We ran r²SCAN on ErPt2Sn [P63/mmc] and found that its states at the Fermi level is 0.42 per eV per atom.
We ran r²SCAN on La3Y2Sn3 [P63/mcm] and found that its electrons per atom (filled shells, La 5d) is 2.1, its band centre from the Fermi level (filled shells, La 5d) is -1.55 eV, its electrons per atom (filled shells, La 4f) is 0.1, its band centre from the Fermi level (filled shells, La 4f) is -1.30 eV, its electrons per atom (filled shells, Y 4d) is 1.9 and its band centre from the Fermi level (filled shells, Y 4d) is -1.67 eV.
We ran r²SCAN on MgGe(PO4)2 [C2/m] and found that its energy above hull is 29 meV/atom, its cohesive energy is 5.30 eV/atom and its density is 3.79 g/cm³.
When Ni6InTe2 [I4mm] is calculated with r²SCAN, the plasma frequency is 2.68 eV, the rms Fermi velocity is 2.92 ×10⁵ m/s, the resistivity times mean free path is 21.3 ×10⁻¹⁶ Ω m², the lowest plasma frequency is 1.58 eV, the highest plasma frequency is 3.08 eV and the resistivity times mean free path along best axis is 16.0 ×10⁻¹⁶ Ω m².